DFT results

Calculations on orthorhombic Sr2Mn4SiGe3 [Amm2] with optB86b-vdW (remark: doubtful: it includes the strain energy of another functional's geometry) yield an enthalpy of mixing ΔH_mix from the I4/mmm end members SrMn2Ge2 and SrMn2Si2 of 0.717 meV atom⁻¹.

Calculations on orthorhombic Sr2Mn4Si3Ge [Amm2] with optB86b-vdW (remark: doubtful: it includes the strain energy of another functional's geometry) yield an enthalpy of mixing ΔH_mix from the I4/mmm end members SrMn2Ge2 and SrMn2Si2 of 0.860 meV atom⁻¹.